DFT results

We ran RPBE on interstitial B at the Si-terminated CoSi₂(111)/Ru(0001) coincidence interface (interfacial solute density of one atom per 0.86 nm², 7:13 surface cells in coincidence at 5.2°, ruthenium layer strained by 2% and 2%) (remark: the same calculation in r2SCAN missed its lab check; an idealized interface, with no sites tried inside the Ru; the conductor would break within itself first) and found that its change in Griffith work of interfacial separation per solute atom (Rice-Wang, negative if embrittling), solute on the CoSi₂ fracture surface is 0.98 eV.
When Re at the Mo(110)/TaN(0001) coincidence interface with Ta-terminated WC-type TaN (interfacial solute density of one atom per 1.05 nm², 15:14 surface cells in coincidence at 0.4°, TaN side strained by 1.4% and -0.7%) is calculated with RPBE (remark: the same calculation in r2SCAN missed its lab check; an idealized interface, with no sites tried inside the TaN), the change in Griffith work of interfacial separation per solute atom (Rice-Wang, negative if embrittling), solute on the TaN fracture surface is 0.89 eV.
We ran DFT-PBEsol on Co at the coincidence interface of Cu(111) with N-terminated wurtzite AlN(000-1) (one solute atom per 0.72 nm², matched at 13:9 surface cells, rotated by 13.9°, AlN strained by -2.2% and -2.2%) (remark: the same calculation in r2SCAN missed its lab check; an idealized interface, with no sites tried inside the AlN; the fracture surfaces are metastable; the conductor would break within itself first; includes a transfer of charge that parted faces wouldn't have) and found that its change in Griffith work of interfacial separation per solute atom (Rice-Wang, negative if embrittling), solute on the AlN fracture surface is -2.13 eV.
When In at the Σ11 (332)[1-10] STGB in bcc Mo (solute concentration at the boundary of 1 atom/0.93 nm²) is calculated with DFT-PBEsol (remark: only its sign in r2SCAN was checked against measurements), the Rice-Wang ΔW_sep per solute, most favorable free-surface site on either side of the fracture (< 0 embrittling) is -1.72 eV.
When interfacial W at coincident Mo(001)/TiN(001) (interfacial solute density of one atom per 0.79 nm², 8:9 surface cells in coincidence at 45°, TiN side strained by -0.7% and -0.7%) is calculated with DFT-PBEsol (remark: the same calculation in r2SCAN missed its lab check; an idealized interface, with no sites tried inside the TiN), the change in Griffith work of interfacial separation per solute atom (Rice-Wang, negative if embrittling), solute on the TiN fracture surface is 5.10 eV.
We ran DFT-PBEsol on Si at the coincidence interface of Ru(0001) with Si-terminated 3C-SiC(111) (interfacial solute density of one atom per 0.76 nm², 4:3 surface cells in coincidence at 30°, SiC side strained by 1.4% and 1.4%) (remark: the same calculation in r2SCAN missed its lab check; an idealized interface, with no sites tried inside the SiC; includes a transfer of charge that parted faces wouldn't have) and found that its change in Griffith work of interfacial separation per solute atom (Rice-Wang, negative if embrittling), solute on the SiC fracture surface is -0.35 eV.
We ran RPBE on interstitial H at the coincidence interface of B20 CoSi(001) with Ti(0001) (interfacial solute density of one atom per 1.15 nm², 6:15 surface cells in coincidence at 0°, titanium layer strained by 3.4% and -0.5%) (remark: the same calculation in r2SCAN missed its lab check; an idealized interface, with no sites tried inside the Ti; the partner has distorted; the interface was relaxed in a higher electronic state; the conductor would break within itself first) and found that its Rice-Wang embrittlement energy per solute atom, signed negative for embrittlers and positive for cohesion enhancers, solute ending up on the Ti fracture surface is -0.47 eV.
We ran DFT-r2SCAN on C segregated at the Σ7 (321)[-111] symmetric tilt grain boundary in fcc Cu (solute concentration at the boundary of 1 atom/0.96 nm²) (remark: only its sign was checked against measurements) and found that its Rice-Wang ΔW_sep per solute, most favorable free-surface site on either side of the fracture (< 0 embrittling) is -0.04 eV and its solute-induced change in work of separation, with the solute at its most stable site on either fracture surface is -0.01 J/m^2.
We ran RPBE on Sb substituting for Si at the (111) twin boundary in MnP-type NiSi (one solute atom per 1.14 nm²) (remark: not checked against measurements; the cut leaves faces that lie above the crystal's plain ones) and found that its Rice-Wang ΔW_sep per solute, most favorable free-surface site on either side of the fracture (< 0 embrittling) is -1.73 eV.
We ran RPBE on Sn at the coincidence interface of Cu(111) with Ta-terminated rock-salt TaN(111) (one solute atom per 0.72 nm², matched at 13:9 surface cells, rotated by 13.9°, TaN strained by -2.3% and -2.3%) (remark: the same calculation in r2SCAN missed its lab check; an idealized interface, with no sites tried inside the TaN; the partner has distorted; the conductor would break within itself first) and found that its change in Griffith work of interfacial separation per solute atom (Rice-Wang, negative if embrittling), solute on the TaN fracture surface is -1.23 eV.
We ran DFT-r2SCAN on interstitial H at the Σ5 (210)[001] symmetric tilt grain boundary in CsCl-type RuAl (one solute atom per 1.19 nm²) (remark: not checked against measurements; the host has moments that may be an artifact) and found that its Rice-Wang ΔW_sep per solute, no solute migration to a better surface site after cleavage (< 0 embrittling) is -0.64 eV, its Δ(2γ_int), solute left at its as-cleaved site is -0.09 J/m^2 and its E_seg^FS of an interstitial solute from bulk RuAl, solute kept at its as-cleaved position (negative = bound) is -1.05 eV.
When phosphorus substituting for cobalt at the Σ5 (310)[001] symmetric tilt grain boundary in fluorite CoSi₂ (solute concentration at the boundary of 1 atom/0.89 nm²) is calculated with DFT-r2SCAN (remark: not checked against measurements; the host has moments that may be an artifact; the fracture surfaces are metastable), the Rice-Wang ΔW_sep per solute, no solute migration to a better surface site after cleavage (< 0 embrittling) is -1.54 eV, the Δ(2γ_int), solute left at its as-cleaved site is -0.28 J/m^2 and the as-cleaved fracture-surface segregation energy relative to substitutional solute in bulk CoSi₂ (negative = attractive) is -2.13 eV.